At the PBEsol ΔSCF on r2SCAN+rVV10 geometries level, a Cl atom (bonded to Nb; Cl-Nb 2.26 Å) of intact adsorbed NbCl5 on (2×1)-reconstructed Si(100) surface with each dimer atom capped by one H (coverage 0.85 × 10¹⁴ cm⁻²) (remark: not checked against measurements; less sure, as electrons probably drifted into a level that the hole pulls down) shows a core-level Cl 2p3/2 binding-energy shift (relative to Cl bonded to Nb in gaseous NbCl5, a mean over 5 such atoms) of -1.52 eV. According to LAK on r2SCAN geometries, a Zn atom (bonded to 4 O; 3.81 Å from the defect) at an O vacancy holding one H (charge -1; as H on metal; the missing O was bonded to 1 In and 2 Zn; nearest metals Zn at 1.2 Å, In at 1.8 Å, Zn at 2.0 Å, Zn at 3.2 Å and Zn at 3.3 Å) in amorphous In-Ga-Zn oxide (In:Ga:Zn = 2:1:3) (remark: such values missed their lab check; a learned potential made the glass; it may ionize in a larger cell; metals trap two of the electrons, and in HSE06 such forms are almost never as stable as charge +1) has a quadrupole coupling C_Q of ⁶⁷Zn of 24.9 MHz. According to DFT-r2SCAN, a Zn atom (bonded to 4 O; 3.12 Å from the defect) at an O vacancy with two H 4.3 Å away (charge 0; as two H on metals; the missing O was bonded to 4 In; the metals nearest to the vacant site are In at 2.2 Å, In at 2.7 Å, In at 2.7 Å, In at 2.9 Å and Zn at 3.0 Å) in amorphous In-Zn mixed oxide with a molar In-to-Zn ratio of 1:2 (remark: such values missed their lab check; a learned potential made the glass; includes a lasting rearrangement of the glass) has a quadrupole coupling C_Q of ⁶⁷Zn of 40.1 MHz and a field-gradient asymmetry η of 0.59. At the r2SCAN on HSE06 geometries level, the yttrium-vacancy pair (Y(Zr)–v(O)) in monoclinic zirconia (No. 14) (charge 0, spin 1/2, on the O site with 3 Zr at a mean 2.09 Å, about C1 symmetry, nucleus: Zr with 6 O at 2.04 to 2.26 Å, with the most spin) (remark: hardly checked against measurements for such a metal; much of the isotropic part may be the PAW potential's error; the isotropic part is numerically unsure by about 3 MHz; the orbital term is left out, and may be large; the isotropic part lacks core polarization; in a test radical the isotropic part was over 25% off the all-electron value) shows an isotropic ⁹¹Zr hyperfine coupling a of -84.9 MHz. According to LDA on r2SCAN+rVV10 geometries, a free-standing Hf₀.₅Zr₀.₅O₂ slab (parent phase: polar orthorhombic Pca21, orientation: (001), cation layers: 6) (polar axis c, Hf and Zr in alternate planes, 1×2 cell, with 2 × (OH⁻ added on the positive face and H⁺ added on the negative face), doped with 1 Ce for Hf per 53 Å² cell, dopants in the outermost cation layer at the polarization's positive face) (remark: the same calculation in r2SCAN+rVV10 missed its lab check) has a segregation energy from the film's middle (negative if favorable) of -0.639 eV per Ce. At the DFT-HSE06 level, the magnesium-titanium pair (Mg(Hf)–Ti(Hf)) in baddeleyite-type hafnium oxide (total spin moment of 0 μB in the 0 charge state and 1 μB in the -1 charge state, with a metastable structure in the -1 charge state) (remark: one charge is never the lowest (negative U); the host also self-traps holes; such barriers missed their lab check, and real ones can be far lower) shows a classical capture barrier from the configuration-coordinate curves (hole capture at charge -1) of 1.84 eV and a Marcus capture barrier (hole capture at charge -1) of 1.52 eV. According to DFT-HSE06, Be on C's site next to a vacancy of C in C (Fd-3m) (charge -2, spin 1, about C3v symmetry, nucleus: C with 4 C at 1.51 to 1.55 Å, 1.51 Å from the atom with the most spin, mean of 6 alike) has an isotropic ¹³C hyperfine coupling a of -6.49 MHz, an axial ¹³C hyperfine coupling b (A∥ = a + 2b) of 1.03 MHz, a net spin on the atom (in its Voronoi cell) of 0.003 electrons, a net s spin on the atom (in its PAW sphere) of -0.002 electrons and a net p spin on the atom (in its PAW sphere) of -0.005 electrons. According to r2SCAN+rVV10, a C atom (in a molecule with no bond to the surface; bonded to 3 H and C) of intact adsorbed Si(nPr)(OMe)3 on (101) surface of α-cristobalite SiO₂ with a single-silanol density of 4.9 nm⁻² (coverage 0.61 × 10¹⁴ cm⁻²) has a bond length C-H of 1.09 Å, a bond length C-C of 1.52 Å and a height above the adsorbate-free surface's top heavy atom of 6.2 Å.